Simulation summary

4H-silicon carbide, Co-for-Si substitution, 4H polytype, charge -2, spin 3/2, on the hexagonal site of Si, about C3v symmetry, nucleus: C with 4 Si at 1.87 to 1.91 Å, 4.78 Å from the atom with the most spin, mean of 3 alike by HSE06 -> ¹³C hyperfine A-tensor eigenvalue closest to zero 1.22 MHz, middle principal component of the carbon-13 HFC tensor (ordered by magnitude) 1.23 MHz, largest-magnitude principal component of the carbon-13 HFC tensor 1.94 MHz, core-polarization correction to the ¹³C Fermi-contact hyperfine coupling -0.04 MHz